First-principles data

| Compound | Space group | System | Functional | Result |
|---|---|---|---|---|
| Mg3Cd2HgTe6 | Cm | +3% uniaxial strain along [100] | PBEsol | hole effective mass (harmonic mean over directions) 0.297 mₑ; strain-induced change in total energy 3.273 meV/atom; σ (uniaxial, tension positive) 1.071 GPa |
| Al5RuCuCo2Pt | Cm, monoclinic | +3% axial strain in the [010] direction | LDA | electronic density of states near the Fermi level (within about 0.2 eV) 0.625 states/eV per atom |
| δ-TiU2 | - | - | OFR2 | mean atomic volume 17.8 Å³/atom |
| MgLi2SnS4 | I-42m | - | PET-OMAD-S (machine-learned potential) | formation enthalpy -1.06 eV atom⁻¹ |
| CaPt3B | P4mm | - | PET-OMat-S (machine-learned potential) | C44 23.80 GPa; VRH Poisson's ratio 0.377; polycrystalline P-wave velocity 3.999 km/s; polycrystalline shear wave velocity 1.775 km/s; Debye temperature from elastic wave velocities 236.3 K |
| BaNbSb2 | R-3m | - | PBEsol | lowest ω_opt(Γ) (< 0 if imaginary) 82.46 1/cm |
| MnS2 | P6_3mc, hexagonal | -3.6% (0001) biaxial strain | rev-vdW-DF2 | out-of-plane strain ε_⊥ for the (0001) orientation 4.924 % |
| ZnCdS2 | P3m1, trigonal | +2% (0001) biaxial strain | PBEsol | hole effective mass (harmonic mean over directions) 0.405 mₑ; strain-induced change in total energy 5.525 meV/atom; avg. in-plane stress (+ = tension) 2.138 GPa |